Computed values

O-exchanged, initially bare ZrN(100) (1.2 N nm⁻² replaced), reaction N(surface) + 1/2 O2(g) → O(surface) + 1/2 N2(g), surface area of 0.84 nm² per cell
functional: RPBE//r2SCAN+rVV10
remark: not checked against measurements
mean energy change of the reaction on going from zero to this coverage: -1.88 eV

initially unpassivated silver (100) surface with oxygen adsorbed to an areal density of 6.0 atoms/nm², reaction H2O(g) → O(surface) + H2(g), surface area of 1.33 nm² per cell
functional: RPBE//r2SCAN+rVV10
remark: r2SCAN+rVV10 missed its lab check
mean energy change of the reaction on going from zero to this coverage: 2.21 eV

Ge(111):H with one H on every top-layer Ge atom, after uptake of 1.6 HF per nm², reaction HF(g) → HF(surface, split or whole), surface area of 1.25 nm² per cell
functional: rev-vdW-DF2//r2SCAN+rVV10
remark: r2SCAN+rVV10 missed its lab check on metals; a rebuilt layer, which a real surface needn't reach
mean energy change of the reaction on going from zero to this coverage: -0.10 eV
mean energy of reaction for raising the coverage from 0.8 per nm² to this value: -0.46 eV

initially unpassivated aluminum (100) surface with nitrogen adsorbed to an areal density of 9.4 atoms/nm², reaction N(g) → N(surface), surface area of 1.27 nm² per cell
functional: r2SCAN+rVV10
remark: this method missed its lab check; a rebuilt layer, which a real surface needn't reach
mean energy change of the reaction on going from zero to this coverage: -6.89 eV

HCl-loaded (2.0 per nm²) GaN(101̄0) with one NH₂ bound to each top Ga and one H bound to each top N, reaction HCl(g) → HCl(surface, split or whole), surface area of 0.99 nm² per cell
functional: rev-vdW-DF2//r2SCAN+rVV10
remark: not checked against measurements
mean energy change of the reaction on going from zero to this coverage: -1.63 eV
mean energy of reaction for raising the coverage from 1.0 per nm² to this value: -1.74 eV

GeO₂(110) (rutile, initially clean) following 1:2 O-to-Br exchange of 1.9 O/nm², reaction O(surface) + 2 HBr(g) → 2 Br(surface) + H2O(g), surface area of 1.07 nm² per cell
functional: rev-vdW-DF2//r2SCAN+rVV10
remark: not checked against measurements; sensitive to the slab's thickness
mean energy change of the reaction on going from zero to this coverage: -1.15 eV
mean energy of reaction for raising the coverage from 0.9 per nm² to this value: -1.13 eV

initially bare α-Al2O3(1-102), after replacing 4.1 O per nm² by S, reaction O(surface) + 1/2 S2(g) → S(surface) + 1/2 O2(g), surface area of 1.22 nm² per cell
functional: RPBE//r2SCAN+rVV10
remark: not checked against measurements
mean energy change of the reaction on going from zero to this coverage: 2.27 eV

silicon (100)-(2×1) with a single bromine on each dimer atom, after 5.1 Br per nm² are replaced by fluorine, reaction Br(surface) + 1/2 F2(g) → F(surface) + 1/2 Br2(g), surface area of 1.18 nm² per cell
functional: HSE06//r2SCAN+rVV10
remark: r2SCAN+rVV10 missed its lab check on metals
mean energy change of the reaction on going from zero to this coverage: -2.54 eV

hydroxylated tetragonal SrTiO₃(001) surface with SrO termination in reconstructed form, carrying OH that bridge two Sr and lattice OH, after 1.7 OH per nm² were exchanged for Br, reaction OH(surface) + HBr(g) → Br(surface) + H2O(g), surface area of 1.21 nm² per cell
functional: HSE06//r2SCAN+rVV10
remark: not checked against measurements
mean energy change of the reaction on going from zero to this coverage: -1.22 eV
mean energy of reaction for raising the coverage from 0.8 per nm² to this value: -1.16 eV

(0001̄) face of 4H-SiC with one H on each top C atom, after adsorbing 6.1 H atoms per nm², reaction 1/2 H2(g) → H(surface), surface area of 0.98 nm² per cell
functional: rev-vdW-DF2//r2SCAN+rVV10
remark: r2SCAN+rVV10 missed its lab check on metals; a rebuilt layer, which a real surface needn't reach; on the hexagonally stacked one of this polytype's two terraces
mean energy change of the reaction on going from zero to this coverage: 0.11 eV
mean energy of reaction for raising the coverage from 4.1 per nm² to this value: -0.39 eV

reconstructed C54 TiSi₂(001) slab with 5.1 S per nm² adsorbed, reaction H2S(g) → S(surface) + H2(g), surface area of 1.57 nm² per cell
functional: r2SCAN+rVV10
remark: not checked against measurements; a rebuilt layer, which a real surface needn't reach
mean energy change of the reaction on going from zero to this coverage: -2.00 eV

β-phase Si₃N₄(0001) with 6.0 nm⁻² OH and 6.0 nm⁻² NH, with 6.0 nm⁻² OH exchanged for Br, reaction OH(surface) + HBr(g) → Br(surface) + H2O(g), surface area of 1.50 nm² per cell
functional: RPBE//r2SCAN+rVV10
remark: not checked against measurements; the starting surface has a lower form
mean energy change of the reaction on going from zero to this coverage: 0.37 eV
mean energy of reaction for raising the coverage from 4.0 per nm² to this value: 0.39 eV

initially unpassivated niobium (110) surface with iodine adsorbed to an areal density of 9.8 atoms/nm², reaction HI(g) → I(surface) + 1/2 H2(g), surface area of 0.92 nm² per cell
functional: RPBE//r2SCAN+rVV10
remark: r2SCAN+rVV10 missed its lab check; a rebuilt layer, which a real surface needn't reach
mean energy change of the reaction on going from zero to this coverage: -1.33 eV

initially bare Rh(111), after adsorbing 1.3 O per nm², reaction 1/2 O2(g) → O(surface), 0.75 nm² cell
functional: RPBE//r2SCAN+rVV10
remark: r2SCAN+rVV10 missed its lab check; its electronic state is in doubt; r2SCAN+rVV10's magnetism here may be an artefact
mean energy change of the reaction on going from zero to this coverage: -1.74 eV